At the PET-OMAD-S (machine-learned potential) level, hexagonal Cu$_{2}$InMg in P6$_{3}$/mmc shows a G$_{H}$ of 36.68 GPa, an aggregate Young's modulus Y (VRH) of 95.70 GPa, an elastic constant C$_{11}$ of 144.9 GPa, an elastic constant C$_{12}$ of 79.72 GPa, an elastic constant C$_{13}$ of 36.62 GPa and an elastic constant C$_{33}$ of 143.7 GPa.